First-principles data

NiTaTi2 [Ama2, orthorhombic] | MGGAC | density of states within about 0.2 eV of the Fermi energy: 0.825 states/eV per atom
TaNb2N3 [Immm], at 3 GPa | PBEsol | density of states within about 0.2 eV of the Fermi energy: 0.438 states/eV per atom
Co2NbTaSi4 [P-4m2, tetragonal] | LAK | density of states within about 0.2 eV of the Fermi energy: 0.711 states/eV per atom
La2Mn3ZnSi4 [P-4m2], no spin | AM05 | density of states within about 0.2 eV of the Fermi energy: 1.141 states/eV per atom
NiIrMnV [Pmmm, orthorhombic] | PBEsol (remark: doubtful) | density of states within about 0.2 eV of the Fermi energy: 0.795 states/eV per atom | mean magnitude of the group velocity on the Fermi surface: 3.279 10⁵ m/s | spin polarization around the Fermi energy: 3.36 % | highest spin moment of any atom: 1.918 μ_B | MAE per atom (> 0 for easy axis): -0.144 meV per atom | MCA energy density (+ easy axis, − easy plane): -1.916 MJ/m³
Au3Li4Sb [I4/mmm, tetragonal] | r2SCAN | density of states within about 0.2 eV of the Fermi energy: 0.151 states/eV per atom | G_Hill: 25.68 GPa | polycrystalline Young's modulus (Hill): 66.82 GPa | elastic stiffness c11: 113.1 GPa | elastic stiffness c12: 36.65 GPa | elastic stiffness c13: 34.24 GPa
CaIrAl4Si2 [P4/mmm] | SOGGA | density of states within about 0.2 eV of the Fermi energy: 0.201 states/eV per atom
Ca3MgZn3 [Imm2] | WC | density of states within about 0.2 eV of the Fermi energy: 0.734 states/eV per atom
CsMg2Cu2As3 [Pmmm], at 1 GPa | HSE06 | density of states within about 0.2 eV of the Fermi energy: 0.294 states/eV per atom
Ga5RhFe4 [P4/mmm, tetragonal] | OFR2 | density of states within about 0.2 eV of the Fermi energy: 0.867 states/eV per atom | spin polarization around the Fermi energy: -65.71 % | highest spin moment of any atom: 0.980 μ_B
Mo4Ta2C3 [C2/m, monoclinic], ordering with C2/m symmetry, 50% of pairs unlike | PBEsol | density of states within about 0.2 eV of the Fermi energy: 0.418 states/eV per atom
SnTaZrS6 [Cm, monoclinic] | HSE06 | density of states within about 0.2 eV of the Fermi energy: 0.202 states/eV per atom
Ni2Ge [P-62m] | HSE06 (remark: doubtful: it relaxed to a cell whose proportions differ from the given one's by over 8%) | density of states within about 0.2 eV of the Fermi energy: 0.197 states/eV per atom
AlB4NP4 [R3m], at 5 GPa | HSE06 | density of states within about 0.2 eV of the Fermi energy: 0.128 states/eV per atom
GaCu8 [I4/mmm, tetragonal], uniaxial [001] strain of +2%, laterally clamped | PBEsol | density of states within about 0.2 eV of the Fermi energy: 0.325 states/eV per atom | strain energy Es: 2.348 meV per atom | tension-positive uniaxial stress: 3.582 GPa
In2ZnAg [R-3m, rhombohedral], ε_biax = -2.4% in the (0001) plane | PBEsol | density of states within about 0.2 eV of the Fermi energy: 0.314 states/eV per atom | mean magnitude of the group velocity on the Fermi surface: 9.452 10⁵ m/s | strain energy Es: 6.838 meV per atom | mean biaxial stress (tension positive): -2.465 GPa
BiAu6Sc [P4/mmm, tetragonal] | HSE06 | density of states within about 0.2 eV of the Fermi energy: 0.326 states/eV per atom
InFe6Ge [P4/mmm, tetragonal], +3% shear, axes [110] and [001] | HSE06 (remark: doubtful: it relaxed to a cell whose proportions differ from the given one's by over 8%) | density of states within about 0.2 eV of the Fermi energy: 0.416 states/eV per atom | spin polarization around the Fermi energy: -49.95 % | highest spin moment of any atom: 3.179 μ_B | strain energy Es: 3.763 meV per atom | τ_shear: 2.865 GPa
AlFe3Ti2 [P4/mmm, tetragonal] | WC | density of states within about 0.2 eV of the Fermi energy: 0.952 states/eV per atom
BiAg3Se4 [I-42m, tetragonal], ε_biax = +1.2% in the (001) plane | HSE06 | density of states within about 0.2 eV of the Fermi energy: 0.210 states/eV per atom
Y2OsNiGe4 [Amm2] | vdW-DF2 | density of states within about 0.2 eV of the Fermi energy: 0.612 states/eV per atom
ZnPt4Fe [P4/mmm, tetragonal], ε_biax = -1.5% in the (001) plane | r2SCAN | density of states within about 0.2 eV of the Fermi energy: 0.485 states/eV per atom | spin polarization around the Fermi energy: -28.10 % | highest spin moment of any atom: 3.338 μ_B | orbital magnetic moment of the most magnetic element: 0.047 μ_B | mean biaxial stress (tension positive): -4.350 GPa
Y4La4Ba [I4/mmm, tetragonal], at the lattice parameters of BaEu4Y4 | PBEsol | density of states within about 0.2 eV of the Fermi energy: 1.552 states/eV per atom | G_Hill: 18.93 GPa | polycrystalline Young's modulus (Hill): 46.43 GPa | elastic stiffness c11: 57.29 GPa | elastic stiffness c12: 3.97 GPa | elastic stiffness c13: 21.65 GPa
Mn5Te4 [I4/m, tetragonal], in the ferromagnetic phase | GAM | density of states within about 0.2 eV of the Fermi energy: 0.640 states/eV per atom | spin polarization around the Fermi energy: -59.45 % | highest spin moment of any atom: 4.234 μ_B